Formula, System, Theory, Remark, "Core-level Mo 3d5/2 binding energy (from the Fermi level, calibrated to one measured line) [eV]", Core-level Mo 3d5/2 binding-energy shift (relative to the substrate's own line) [eV], Initial-state part of the Mo 3d5/2 shift (relative to the substrate's own line) [eV], Final-state (screening) part of the Mo 3d5/2 shift (relative to the substrate's own line) [eV]
Mo(110) surface with a 1/2 ML (2×1) oxygen overlayer in threefold sites, "surface Mo atom (bonded to 2 O and 10 Mo, and to Cl of the adsorbate; 1.0 Å below the adsorbate-free surface's top heavy atom) beside reacted AlCl3 (split into AlCl2 (on O) and Cl (on Mo)), coverage 0.89 per nm²", r²SCAN ΔSCF on r²SCAN+rVV10 geometries, "its lab check passed, but had no case like this; other products may be lower", 228.36, 0.47, 0.62, -0.15